When a surface Cu atom (bonded to O, and to Cl of the adsorbate; 0.7 Å below the adsorbate-free surface's top heavy atom; Cu-O 1.89 Å, Cu-adsorbate Cl 2.24 Å) beside reacted SiCl4 (split into Cl3Si (on Cu and O) and Cl (on Cu)) on pristine Cu2O(111) (θ = 0.81 nm⁻²) is calculated with HSE06 ΔSCF on r2SCAN+rVV10 geometries (remark: its lab check passed, but had no case like this; another termination may be more stable; the surface is metastable, as it has a lower form; includes a rearrangement of the slab; other products may be lower; less sure for a transition metal in a compound), the copper 2p3/2 core-electron binding energy shift (ΔCEBE) from the same level in the substrate is 0.49 eV.
We ran r2SCAN ΔSCF on r2SCAN+rVV10 geometries on a Cu atom (in C5HCuF6O2; bonded to 2 O, and to 3 Si of the surface) of the adsorbed product of the step Si-H* + Cu(hfac)2 → Si-Cu(hfac)* + Hhfac on Si(100)-(2×1), with one H on each dimer atom (coverage 0.85 per nm²) (remark: not checked against measurements; the product may have lower forms; less sure for a transition metal in a compound) and found that its core-level Cu 2p3/2 binding-energy shift (relative to Cu bonded to 2 O and 2 C in gaseous Cu(hfac)(vtms)) is -2.10 eV, its initial-state part of the Cu 2p3/2 shift (relative to Cu bonded to 2 O and 2 C in gaseous Cu(hfac)(vtms)) is 0.06 eV and its final-state (screening) part of the Cu 2p3/2 shift (relative to Cu bonded to 2 O and 2 C in gaseous Cu(hfac)(vtms)) is -2.16 eV.